First-principles data

formula & space group & case & theory & remark & result \\
\hline
transition state in the aqueous cleavage of the Si-O bond of Si(CH3)3-OSiH3 (a cluster model of a low-k organosilicate) by acid hydrolysis with H3O⁺ & - & 3 further explicit waters, etchant at 1 mol/L, direct path with no adduct; at this point: Si-O forms, Si-O breaks and 2 H transfers & ωB97M-V/SMD//B3LYP-D4 & - & Wiberg bond index of the Si–O bond to the leaving group 0.46; IAO partial charge of the central Si 1.52 e; intrinsic atomic orbital (IAO) charge of the departing oxygen -0.84 e; Wiberg bond index (WBI) for the incipient Si–O bond 0.14 \\
the gas-phase dissociation As(OH) → As + OH & - & - & r2SCAN-D4//ωB97X-D3(BJ) & not checked against measurements & D_0 3.25 eV \\
SiOCH, modeled as methylated amorphous SiO$_2$ with 2.8 Si-CH$_3$ and 1.4 OH per nm² & - & MoCl5 adsorbed on a full inhibitor layer of acetic acid (bound by AcOH + OH* → C2H3O2* + H2O; 0.7 per nm²), 1.45 nm² periodic slab model & HSE06-D3(BJ)//r2SCAN+rVV10 & not checked against measurements; one patch of a glass that a learned potential made; the slab may have a lower form & E$_{ads}$ of the molecule (negative = bound) -0.66 eV \\
clean (110) facet of W & - & reaction MoOCl4 → MoOCl3* + Cl* at a full inhibitor layer of aniline (bound by aniline → C6H6N* + ½ H2; 2.0 per nm²), less one molecule per cell,, 10 Pa gas pressure, 1.48 nm² cell & transition-state theory on rev-vdW-DF2//r2SCAN+rVV10 & not checked against measurements; with estimated vibrations & log10 of the first-order rate constant for reaction of the adsorbed species, in s⁻¹, at 400 °C 11.7 \\
monoclinic HfO$_2$ & - & Al–N defect pair (Al$_{\mathrm{Hf}}$–N$_{\mathrm{O}}$), charge -1, spin 1/2, on the O site with 3 Hf at a mean 2.08 Å, about C1 symmetry, nucleus: O with 1 Al at 1.85 Å and 2 Hf at 2.02 to 2.12 Å, 2.73 Å from the atom with the most spin & HSE06 & this charge is never the stable one & l = 1 component of the spin population in the atom's PAW sphere 0.012 electrons \\
gas-phase dissociative electron attachment e⁻ + CoCl(tmeda) → CoCl⁻ + tmeda & - & tmeda: tetramethylethylenediamine & B2GP-PLYP-D3(BJ)//ωB97X-D3(BJ) & not checked against measurements & thermochemical threshold at 0 K 1.30 eV \\
88°-misoriented asymmetric (9 2 $\bar{1}$)/($\bar{4}$ 3 $\bar{1}$9) grain boundary in C11b-phase WSi$_2$ & - & - & RPBE & not checked against measurements & excess energy of the grain boundary per unit area 2.08 J m-2 \\
Nb$_2$CS MAX phase & - & DFT-r2SCAN optimised crystal structure & PBEsol + Boltzmann transport with a constant mean free path & not checked against measurements & orbital magnetoresistance with the field perpendicular to the current (three-axis average, field × mean free path = 100 T nm) 2.0 %; orbital magnetoresistance with the field perpendicular to the current (three-axis average, field × mean free path = 1000 T nm) 52 %; longitudinal orbital magnetoresistance Δρ/ρ at Bℓ = 100 T nm, averaged over three axes 0.64 %; longitudinal orbital magnetoresistance Δρ/ρ at Bℓ = 1000 T nm, averaged over three axes 12 % \\
gaseous TeS & - & name: tellurium monosulfide & PBE0-D3(BJ)//ωB97X-D3(BJ) & this method's mean absolute error is over its lab check's limit & electron affinity (adiabatic) 1.97 eV \\
amorphous InGaZnO$_4$ generated with a cooling rate of 3 K/ps & - & Ga atom (neighbours O at 1.88, 1.89, 1.92, 1.98 and 2.08 Å; nearest metal Zn at 2.87 Å), pristine structure from quench run 1 & LAK ΔSCF on r2SCAN geometries & not checked against measurements; a learned potential made the glass & Ga 2p binding energy relative to the average for gallium in the defect-free film 0.04 eV \\
pristine Ru(0001) vs. AlN(0001) (top Al layer capped with 75% NH$_2$ and 25% NH$_3$) & - & initial uptake of (2,4-dimethylpentadienyl)(ethylcyclopentadienyl)ruthenium with no inhibitor, at 10 Pa precursor & transition-state theory on r2SCAN+rVV10 (no better than guessing on published processes) & this method missed its lab check on sticking probabilities; first steps on ideal surfaces, not a film's selectivity; this approach missed its lab check on selectivity; uptake on AlN may be too high; uptake on Ru(0001) may be too high & log10[uptake rate on Ru(0001) / uptake rate on AlN] at 150 °C 29.4; log10[uptake rate on Ru(0001) / uptake rate on AlN] at 250 °C 24.7; log10[uptake rate on Ru(0001) / uptake rate on AlN] at 350 °C 21.6 \\
gas-phase dissociative ionization e⁻ + GaMe3(CO) → GaMe3 + CO⁺ + 2 e⁻ & - & - & B2GP-PLYP-D3(BJ)//ωB97X-D3(BJ) & not checked against measurements & thermochemical threshold at 0 K 14.22 eV \\
Si$_{0.5}$Ge$_{0.5}$(100)-(2×1) slab with one Cl adsorbed on each atom of the surface dimers & - & reaction Cl* + AsH3 → AsH2* + HCl, 1.22 nm² periodic slab model & r2SCAN+rVV10 & one random arrangement of the alloy & length of the new As-Si bond in the product 2.37 angstrom \\
clean (0001) facet of Co & - & (benzene)(1,3-cyclohexadiene)ruthenium adsorbed, 0.84 nm² periodic slab model & transition-state theory on rev-vdW-DF2//r2SCAN+rVV10 & this method missed its lab check on desorption; crowded by its periodic images; the adsorbed molecule has a nearly broken bond & k$_B$ T² d ln k$_{des}$/dT for molecular desorption at 250 °C 1.96 eV; 150 °C rate constant for desorption as the intact molecule, as log10(k/s⁻¹) -5.6; 250 °C rate constant for desorption as the intact molecule, as log10(k/s⁻¹) -1.1; 350 °C rate constant for desorption as the intact molecule, as log10(k/s⁻¹) 1.9; 450 °C rate constant for desorption as the intact molecule, as log10(k/s⁻¹) 4.0 \\
O vacancy occupied by a single H atom in amorphous In-Ga-Zn-O (In:Ga:Zn = 2:1:2) & - & charge state +1, H bonded to two Zn atoms (1.67 and 1.71 Å), closest O 2.78 Å away from H & r2SCAN & a learned potential made the glass; this method's wavenumbers just missed their lab check & highest hydrogen mode frequency, harmonic 1444 1/cm; Bader net charge on hydrogen -0.44 e \\
Pd(100) slab with a single S-for-Pd substitution at 1.9 Å depth & - & S displaced from the lattice site after relaxation & rev-vdW-DF2 & - & Δz of S from the topmost clean-surface atoms (positive outward) -0.76 angstrom; displacement Δr of S from its nominal lattice site 1.17 angstrom; shortest S–Pd distance 2.26 angstrom; net charge on sulfur (Bader partitioning) -0.10 e; maximum displacement of the host atoms 0.17 angstrom \\
wurtzite BeO & - & Be-site Ru (Ru$_{\mathrm{Be}}$) & HSE06 & less sure for a partly filled d or f shell; a charge may not be stable; the carriers may be the host's own; the host's gap may be too narrow & trap level E$_t$ − E$_v$ (3+/2+) 0.22 eV; trap depth E$_c$ − E$_t$ (3+/2+) 9.35 eV \\
amorphous GaZnO_x (Ga/Zn = 1/2) & - & Zn atom (bonded to 4 O at 1.91 to 2.12 Å), pristine structure from quench run 2 & LAK on r2SCAN geometries & such values missed their lab check; a learned potential made the glass & zinc-67 quadrupolar coupling C_Q 30.1 MHz \\
4H-SiC (P63mc) with As on 0.781% of the Si sites (3.8×10²⁰ cm⁻³) & - & periodic array of neutral dopants, site beside 4 C (quasi-cubic), at the undoped r2SCAN lattice, site symmetry 3m, no spin-orbit coupling & LAK on r2SCAN geometries & not checked against measurements; another form is close in energy, and other methods may prefer it & E$_F$ relative to the CB edge (undoped host, rigid bands, equal number of added electrons) 0.207 eV; Fermi-level density of states N(E$_F$) for the same number of electrons in rigid host bands 4e+21 per eV per cm³ \\
the reaction Al(CH3)3* → Al(CH3)2* + CH3* on Al-terminated θ-CuAl2(001) precovered with 5.5 Cl per nm² & - & 1.46 nm² cell & RPBE//rev-vdW-DF2 & the surface itself rearranges; the layer rearranges into a higher form than its reference, and a lower one may exist & E$_a$ from the adsorbed reactant 0.92 eV; energy of the activated complex relative to the reactant in the gas phase 0.98 eV \\
single gas-phase pair of neutral H and Cs atoms & - & vs. E$_{cm}$, classical scattering on the repulsive part of V(r), lowest state found & scalar-relativistic CCSD(T) & not checked against measurements & momentum-transfer cross section at 100 eV 1.40 Å²; momentum-transfer cross section at 300 eV 0.620 Å² \\
sublimation Al2(NEt2)2H4(s) → Al2(NEt2)2H4(g) & - & crystalline molecular solid, P21/c symmetry, primitive-cell Z = 2 & r2SCAN+rVV10//rev-vdW-DF2 & the same calculation in rev-vdW-DF2 missed its lab check on differences between like compounds & energy of sublimation in the static-lattice approximation 93.1 kJ/mol; heat of sublimation at 298 K 89.2 kJ/mol \\
Si-doped monoclinic (P21/c) ZrO$_2$ with 12.5% of the cation sites substituted, the dopants filling adjacent cation planes in turn, normal to the polar phase's c axis & - & relaxed lattice, Zr$_{28}$Si$_4$O$_{64}$ simulation cell & HSE06 on r2SCAN+rVV10 geometries & not checked against measurements; the monoclinic phase is strongly distorted & theoretical electronic band gap (counting any defect levels) 5.31 eV \\
lanthanum-doped Hf$_{0.5}$Zr$_{0.5}$O$_2$, monoclinic P21/c polymorph, 6.25% cation-site substitution, 1.56% of O sites vacant as compensation & - & ε$_{xx}$ = ε$_{yy}$ = 0% referred to the polar phase's (001) plane, this phase's own lowest-energy orientation, one SQS realization, Hf$_{15}$Zr$_{15}$La$_2$O$_{63}$ & PBEsol & not checked against measurements & ΔE relative to the polar Pca2_1 film -23.4 meV per formula unit \\
amorphous oxide with a metal composition of In:Ga:Zn = 5:1:3 & - & O atom (bonded to 4 In; to 3 In without the defect; 3.94 Å from the defect) at an O vacancy (charge 0; the missing O was bonded to 3 In and 1 Zn; nearest metals In at 1.7 Å, In at 1.9 Å, Zn at 2.2 Å, In at 2.7 Å and In at 3.5 Å) & r2SCAN & such values missed their lab check; a learned potential made the glass & ¹⁷O quadrupolar coupling constant C_Q 3.19 MHz; η (EFG) 0.34 \\
zincblende AlN with 41.7% Sc cation substitution & - & no applied stress, one SQS realization with cell contents Al$_{28}$Sc$_{20}$N$_{48}$ & PBEsol & not checked against measurements & energy difference from the wurtzite phase, E − E$_{wurtzite}$ 60.8 meV per formula unit \\
elementary step *SiH$_4$ + *F → *SiH$_3$ + *HF on the Si-terminated RhSi(011) surface (MnP structure, b < a < c) & - & - & RPBE//rev-vdW-DF2 & only an estimate, as no saddle converged & activation energy relative to the separately adsorbed reactants 1.03 eV \\
free-standing rock-salt (Fm-3m) GaN(100) slab with 6 cation layers & - & pristine surface & r2SCAN+rVV10 & not checked against measurements; the k-mesh can miss a band edge & electron affinity measured from the bulk E$_C$ to the mean of the two surface vacuum levels 3.77 eV \\
the aqueous cleavage of the Si-C bond of Si(OH)F2-CH3 (a cluster model of a low-k organosilicate) by acid hydrolysis with H3O⁺ & - & 3 further explicit waters, etchant at 1 mol/L, an alternative to the lowest path found, associative path & ωB97M-V/C-PCM//B3LYP-D4 & this method missed its lab check; probably too high, as the hydronium must stay beside the bond & activation free energy at 25 °C (largest rise from the reactants or any earlier minimum) 208.0 kJ/mol \\
CH$_2$OH* → CH$_2$* + OH* on Mo(321) & - & - & harmonic transition-state theory on RPBE//rev-vdW-DF2 & - & log10 of the forward rate coefficient in s⁻¹ at 200 °C 10.8; log10 of the forward rate coefficient in s⁻¹ at 300 °C 11.2; log10 of the forward rate coefficient in s⁻¹ at 400 °C 11.5; log10 of the site-normalized backward rate constant in s⁻¹ at unit coverages, 300 °C -4.5 \\
AgLi & I4$_1$/amd & DFT-r2SCAN optimised crystal structure & HSE06 & the lattice has imaginary phonons at 295 K in one or more functionals & ballistic conductance per unit area across the (001) plane 0.734 ×10¹⁵ S/m²; ballistic conductance per unit area across the (100) plane 0.686 ×10¹⁵ S/m²; ballistic conductance per unit area across the (110) plane 0.731 ×10¹⁵ S/m²; ballistic conductance per unit area across the (101) plane 0.718 ×10¹⁵ S/m²; ballistic conductance per unit area across the (111) plane 0.702 ×10¹⁵ S/m² \\
amorphous Si3N4 with 4.3 NH2 and 4.3 NH per nm² & - & reaction N-H* + Mo(MeCp)(CO)2(NO) → N-Mo(CO)2(NO)* + MeCpH (Mo(MeCp)(CO)2(NO) = dicarbonyl(methylcyclopentadienyl)(nitrosyl)molybdenum) at a full inhibitor layer of acetylacetone (enol) (bound by Hacac + NH2* → C5H7O2* + NH3; 3.4 per nm²), less one molecule per cell,, 1.16 nm² cell & ωB97M-V//r2SCAN+rVV10 & not checked against measurements; an unconfirmed saddle; its edge-sharing tetrahedra may be unusually reactive; one patch of a glass that a learned potential made; the slab has a lower form & transition-state energy relative to the separated reactants 1.93 eV; activation energy E$_a$ referenced to the adsorbed state 2.87 eV; ΔE$_{TS}$, inhibited minus uninhibited surface, each at its best site 1.07 eV \\